A defect pair of tungsten at the hafnium position and calcium at the hafnium position in m-hafnium oxide (defect charge -1, electron spin 1/2, point symmetry ~C1) was studied in PBEsol on HSE06 geometries, where its combined contribution of all calcium atoms to the net spin magnetisation equals 0.00 electrons, its combined contribution of all hafnium atoms to the net spin magnetisation equals 0.06 electrons, its combined contribution of all oxygen atoms to the net spin magnetisation equals 0.27 electrons and its combined contribution of all tungsten atoms to the net spin magnetisation equals 0.67 electrons.
A defect pair of a nitrogen vacancy defect and calcium at the gallium position in α-gallium nitride (spin-1/2 center with charge +1, near-Cs symmetry) was studied in HSE06, where its combined contribution of all calcium atoms to the net spin magnetisation equals 0.13 electrons, its combined contribution of all gallium atoms to the net spin magnetisation equals 0.55 electrons and its combined contribution of all nitrogen atoms to the net spin magnetisation equals 0.32 electrons.